DFT results

HSE06 predicts that In at the Ag position in AgCu6 (I4/mmm, tetragonal) (site fraction 1/5) has a N(E) within ~0.4 eV of EF of 0.235 states/eV per atom.
GGA-PBEsol gives a neutral Al vacancy defect (site 2 of 2) in RhNiCu2Al4 (Amm2, orthorhombic) (32 atoms/cell) a N(E) within ~0.4 eV of EF of 0.336 states/eV per atom.
SCAN+rVV10 predicts that Ag substituting for Pd in BaPd2Al3 (P6/mmm) (1 in 12) has a N(E) within ~0.4 eV of EF of 0.578 states/eV per atom.
r2SCAN+rVV10 predicts that Li4PtO4 (I4/m, tetragonal) (remark: doubtful: a missing or small moment may come from starting with too little spin, or none) has a N(E) within ~0.4 eV of EF of 0.630 states/eV per atom.
r2SCAN+SOC gives SrMgZnGa2 (I-4m2, tetragonal) a N(E) within ~0.4 eV of EF of 0.395 states/eV per atom.
r2SCAN+rVV10 predicts that a neutral Ti vacancy in TiCrCo2 (P4/mmm) (32-atom cell) (remark: doubtful) has a N(E) within ~0.4 eV of EF of 0.634 states/eV per atom, a DOS spin polarization near EF of 39.48 %, a total spin moment ms of the cell of 30.45 Bohr magnetons and a maximum site-projected spin moment of 2.295 Bohr magnetons.
r²SCAN predicts that Co at the Ni position in ScTiIrNi (F-43m, cubic) (site fraction 1/8) (remark: doubtful) has a N(E) within ~0.4 eV of EF of 0.748 states/eV per atom, a total spin moment ms of the cell of 0.052 Bohr magnetons, a maximum site-projected spin moment of 1.601 Bohr magnetons and a DOS spin polarization near EF of -1.30 %.
vdW-DF predicts that In substituting for Ag in NbMo5PtAg (Pmm2) (1 in 4) has a N(E) within ~0.4 eV of EF of 0.993 states/eV per atom.
r²SCAN predicts that a neutral Ni-on-In antisite in Ni8In2Bi (P4/mmm, tetragonal) (44 atoms/cell) has a N(E) within ~0.4 eV of EF of 0.788 states/eV per atom, a DOS spin polarization near EF of -35.70 %, a total spin moment ms of the cell of 7.246 Bohr magnetons and a maximum site-projected spin moment of 0.909 Bohr magnetons.
r²SCAN gives C15 Laves phase TaV2 a N(E) within ~0.4 eV of EF of 1.391 states/eV per atom.
r²SCAN gives La3Cu4Al4 (I-42m, tetragonal) a N(E) within ~0.4 eV of EF of 0.532 states/eV per atom.
revTPSS predicts that In substituting for Bi in PtPb3Bi (P42/mnm) (1 in 8) has a N(E) within ~0.4 eV of EF of 0.425 states/eV per atom.
GGA-PBEsol gives BaSr4Ca8 (C2/m) a N(E) within ~0.4 eV of EF of 1.334 states/eV per atom, a G_Hill of 6.91 GPa, a Young's modulus (Voigt–Reuss–Hill average) of 17.96 GPa, a Poisson's ratio (Voigt–Reuss–Hill average) of 0.300, a polycrystalline longitudinal elastic wave velocity vl of 3.255 km/s and a S-wave velocity of the polycrystalline material of 1.740 km/s.
GGA-PBEsol gives Pb at the Ge position (site 2 of 2) in Y2Ge (P31m, trigonal) (site fraction 1/9) a N(E) within ~0.4 eV of EF of 1.250 states/eV per atom.
HSEsol gives a neutral Sb vacancy defect (next to 2 B) in InB4Sb5 (Cm, monoclinic) (30 atoms/cell) a N(E) within ~0.4 eV of EF of 0.120 states/eV per atom.
vdW-DF3-opt2 gives a neutral Cu vacancy (next to 10 Au and 2 Cu) in Au13Cu3 (Amm2) (32-atom cell) a N(E) within ~0.4 eV of EF of 0.287 states/eV per atom.
LDA predicts that a neutral Ga vacancy defect (site 1 of 2) in MgGa3 (I4/mmm, tetragonal) (36 atoms/cell) has a N(E) within ~0.4 eV of EF of 0.378 states/eV per atom.
MVS gives MAX-phase V2GaC a N(E) within ~0.4 eV of EF of 0.530 states/eV per atom.
r²SCAN predicts that a neutral Sn-on-Pt antisite (site 3 of 4) in Pt9Sn2Bi (P4/mmm, tetragonal) (24 atoms/cell) has a N(E) within ~0.4 eV of EF of 0.592 states/eV per atom.
GGA-PBEsol predicts that C at the N position (site 3 of 3) in Ga8N3P3Sb2 (P1, triclinic) (site fraction 1/6) has a N(E) within ~0.4 eV of EF of 0.086 states/eV per atom.
LDA predicts that I at the Se position in NpSbSe (P4/nmm, tetragonal) (site fraction 1/8) has a N(E) within ~0.4 eV of EF of 2.229 states/eV per atom, a DOS spin polarization near EF of 89.22 %, a total spin moment ms of the cell of 30.98 Bohr magnetons and a maximum site-projected spin moment of 3.615 Bohr magnetons.
N12 predicts that a neutral Ru-on-W antisite in Ta2WRu (Fm-3m) (32-atom cell) has a N(E) within ~0.4 eV of EF of 0.519 states/eV per atom.
GGA-PBEsol predicts that BaSr2InO (P4/mmm, tetragonal) has a N(E) within ~0.4 eV of EF of 0.658 states/eV per atom.
HSE06 gives Pt6Al5In3Si (R3, rhombohedral) a N(E) within ~0.4 eV of EF of 0.157 states/eV per atom and a mixing enthalpy with respect to R-3 Pt6In8Si and R-3 Pt6Al8Si of 54.43 meV atom⁻¹.